First-principles data

[transition-state theory on RPBE//r2SCAN+rVV10] amorphous SiO2 with 4.1 F/nm², ligand transfer F* + Hacac → acac* + HF, which hands acac to a top Si atom (originally bonded to 3 O and 1 F), 1.45 nm² cell (remark: r2SCAN+rVV10 missed its lab check on barriers; a higher saddle may lie on the way; one patch of a glass that a learned potential made): log10 of the rate per vacant site in s⁻¹ for barrier crossing from the gas phase, 1 Torr and 150 °C = -17.5, log10 of the rate per vacant site in s⁻¹ for barrier crossing from the gas phase, 1 Torr and 250 °C = -14.3, log10 of the rate per vacant site in s⁻¹ for barrier crossing from the gas phase, 1 Torr and 350 °C = -12.0
[r2SCAN+rVV10] single Mo adatom at a close-packed step on Mo(110) with Si in every other edge site (remark: this method missed its lab check on metal adatoms; the slab's magnetism may be an artefact; the added element's arrangement is assumed; one such structure, met by chance): E_ad from the free atom, after surface incorporation or rearrangement = -5.420 eV
[detailed balance with unit sticking on optB88-vdW//rev-vdW-DF2] Al(Me-amd)(CH3)2 adsorbed on Rh(111), Me-amd: N,N'-dimethylacetamidinate (remark: the same calculation in rev-vdW-DF2 missed its lab check on binding energies; some starts fell apart, so it may be short-lived): log10(k_des/s⁻¹) at 200 °C = -4.4, log10(k_des/s⁻¹) at 300 °C = 0.1, log10(k_des/s⁻¹) at 400 °C = 3.2
[scalar-relativistic r2SCAN] B–Al pair (neutral atoms, isolated), lowest electronic state found, spin-unrestricted: expectation value of the S² operator with the atoms 0.3 Å apart = 2.02, expectation value of the S² operator with the atoms 0.35 Å apart = 2.02, expectation value of the S² operator with the atoms 0.4 Å apart = 2.01, expectation value of the S² operator with the atoms 0.45 Å apart = 2.01, expectation value of the S² operator with the atoms 0.5 Å apart = 2.01, expectation value of the S² operator with the atoms 0.6 Å apart = 2.01
[PBEsol + Boltzmann transport with a constant mean free path] Ba5Pb3 (I4/mcm), r2SCAN structure (remark: the same calculation in r2SCAN missed its lab check; the structure isn't fully relaxed; so anisotropic that a polycrystal's value can lie far from the mean): Hall carrier concentration n_H at 295 K (from the magnitude of the mean R_H) = 0.283 ×10²² cm⁻³, μ_H/λ at 295 K (mean free path λ in nm) = 2.12 cm² V⁻¹ s⁻¹
[ωB97M(2)//PBE0-D3(BJ)] gas-phase reaction SiH2Me2 + HF → SiHMe2F + H2: enthalpy of reaction at 298 K = -132.3 kJ mol⁻¹
[r2SCAN+rVV10] Dy-doped wurtzite GaN with Dy on 8.33% of cation sites, stress-free, one quasi-random Ga44Dy4N48 cell, single domain: e33^clamped-ion = -0.87 C/m², ionic contribution to the piezoelectric coefficient e33 = 1.94 C/m², frozen-ion elastic constant C33 = 425 GPa
[PBEsol + Landauer transport] [010]-tilt symmetric (501) grain boundary in WSi2 (C11b structure) (remark: the same calculation in r2SCAN missed its lab check on pure metals' clean boundaries; sensitive to the cell, as the crystal has few channels): specific resistance = 7.34 fΩ m², average probability of electron reflection = 50.3 %, ballistic Landauer conductance per unit area = 0.06861 ×10¹⁵ S/m²